1. the aqueous cleavage of the Ti-N bond of Ti(OH)3-NHTi(OH)3 (a cluster model of the oxidised surface of a nitride of Ti) by H2O2 (keeping its O-O bond), 3 further explicit waters, etchant at 1 mol/L, a path on which the metal first binds the new group: r2SCAN-D4/SMD//B3LYP-D4 (remark: this method missed its lab check; includes the metal's uptake of water; the metal may hold too few waters; forms with a further bridge, which can be much lower, were left out) ΔG(TS4) vs. separated reactants (Ti–N cleavage, 25 °C) -39.2 kJ mol⁻¹, Gibbs free energy of the product complex relative to the separated reactants at 25 °C -93.4 kJ mol⁻¹
2. InTaS2 (space group P-6m2), r2SCAN structure: r2SCAN with spin–orbit coupling (ρ₀λ)_a, constant mean free path 17.7 ×10⁻¹⁶ Ω m², ρλ along the c axis at constant λ 37.6 ×10⁻¹⁶ Ω m², product of bulk resistivity and electron mean free path ρ0λ (constant λ, conductivity averaged over directions) 21.5 ×10⁻¹⁶ Ω m²